Calculated properties

PBEsol gives a (10-10)-oriented LaN2V surface (space group P3121, trigonal) (16.0 Å film) a surface energy σ of 1.61 J/m².
LDA gives a (101) film of TaAs2 (about 10 Å thick) a density of states within about 0.2 eV of the Fermi energy of 0.488 states/eV per atom.
LDA predicts that a (110)-oriented Rh4Sc5Zr surface (space group P4/mmm, tetragonal) (4.5 Å film) has a work function φ of 3.41 eV.
N12 predicts that Ga substituting for Pd in MoSi2-type Ti2Pd (space group I4/mmm) (1 in 9) has a density of states within about 0.4 eV of the Fermi energy of 0.911 states/eV per atom.
PBEsol gives the neutral point defect O_i in AsIn2Sb (space group Pmc21, orthorhombic) (32-atom cell, from the pure elements) a defect formation enthalpy ΔH_f of -1.12 eV.
PBEsol gives W substituting for Mo in TiV2MoN4 (space group P3m1) (1 in 4) a substitutional energy of 0.11 eV.
PBEsol predicts that the point defect Cl_S (site 3 of 5) in a sheet of Hf2S5Te3Zr2 (1 in 15) has a substitutional energy of -0.40 eV.
optPBE-vdW predicts that a (010)-oriented AsMgPSn surface (space group Cc, monoclinic) (4.2 Å film) (remark: doubtful: it includes the strain energy of another functional's geometry) has a surface energy σ of 0.64 J/m².
PBEsol gives Co2Fe3Ni3 (space group P4mm, tetragonal) a net spin moment of 1.54 Bohr magnetons per atom.
LDA gives the (110) surface of anatase TiO2 (space group I41/amd) (6.7 Å film) a calculated bandgap energy of 2.16 eV. In the lab, bulk TiO2 (anatase, I41/amd) shows a band gap of 3.2 eV.
LDA predicts that damiaoite (In2Pt) has a calculated bandgap energy of 0.00 eV.
PET-OMat-S (machine-learned potential) predicts that the point defect In_Ga (site 2 of 2) in AuGa3Ti4 (space group P4/mmm, tetragonal) (1 in 12) has a substitutional energy of 0.88 eV.